First-principles data

Cu5 Ru3 Ti8 [P4mm] / PBEsol / formation energy from the elements: -0.17 eV atom⁻¹
SrAgCl6 [R-3m] / r2SCAN / formation energy from the elements: -1.14 eV atom⁻¹
Cr2MoCu12 [I4/m] / LDA (remark: doubtful: it includes the strain energy of another functional's geometry) / formation energy from the elements: 0.25 eV atom⁻¹
CoNi7Si2 [I4/mmm] / r2SCAN (remark: not the ground state; doubtful) / formation energy from the elements: -0.20 eV atom⁻¹
Nb1 Ta2 W5 [Cmmm] / HSE06 / formation energy from the elements: -0.08 eV atom⁻¹
Ag1 Al1 Co2 [P4/mmm] / LDA (remark: doubtful: it includes the strain energy of another functional's geometry) / formation energy from the elements: 0.05 eV atom⁻¹
Bi1 F9 Fe2 [P321] / PBEsol (remark: not the ground state) / formation energy from the elements: -2.18 eV atom⁻¹
C1 Na1 [P-6m2] / PET-OMat-S (machine-learned potential) / formation energy from the elements: 2.29 eV atom⁻¹; vs measured: Na2C2 (I41/acd): formation enthalpy 17.18 kJ/mol, or 0.04451 eV/atom (298 K)
Cu1 Nb1 O3 [R-3] / WC (remark: doubtful: it includes the strain energy of another functional's geometry) / formation energy from the elements: -1.91 eV atom⁻¹
Ca3 Y1 [Cmmm] / optB88-vdW (remark: doubtful: it includes the strain energy of another functional's geometry) / formation energy from the elements: 0.09 eV atom⁻¹
Al4 Co3 Fe1 [P4/mmm] / PBEsol / formation energy from the elements: -0.57 eV atom⁻¹
Co1 Mg1 Mn2 [F-43m] / LDA (remark: not the ground state; doubtful) / formation energy from the elements: 0.28 eV atom⁻¹
Ca1 Hf1 K2 Se4 [P2/m] / PBEsol / formation energy from the elements: -1.50 eV atom⁻¹
Mn1 Pt1 Rh1 Ta1 [I-4m2] / LDA (remark: doubtful: it includes the strain energy of another functional's geometry) / formation energy from the elements: -0.44 eV atom⁻¹
Au2 Cd1 Ga2 La1 [P-3m1] / TM (remark: doubtful: the cell isn't fully relaxed) / formation energy from the elements: -0.53 eV atom⁻¹
Al1 Au1 Ta2 [I4/mmm] / HSE06 / formation energy from the elements: -0.27 eV atom⁻¹
Pt1 Sb1 Se1 [P2_13] / PBEsol / formation energy from the elements: -0.45 eV atom⁻¹
Fe5B2 [Cmmm] / SevenNet-0 (machine-learned potential) / formation energy from the elements: -0.23 eV atom⁻¹
Co1 Fe1 Mn1 Ni1 [Pmmm] / MS2 (remark: doubtful: it includes the strain energy of another functional's geometry) / formation energy from the elements: 0.01 eV atom⁻¹
Ag4 Li1 [Immm] / SevenNet-l3i5 (machine-learned potential) / formation energy from the elements: -0.11 eV atom⁻¹
SrCaZr2O6 [Pmn21] / SevenNet-0 (machine-learned potential) / formation energy from the elements: -3.27 eV atom⁻¹
Cu1 Ta1 [P4/mmm] / r2SCAN / formation energy from the elements: 0.14 eV atom⁻¹
Ba1 Ir1 O4 Sr1 [Cmcm] / mBEEF (remark: doubtful: it includes the strain energy of another functional's geometry) / formation energy from the elements: -2.08 eV atom⁻¹
Ni4 Pt5 Rh1 [P4/mmm] / r2SCAN / formation energy from the elements: -0.11 eV atom⁻¹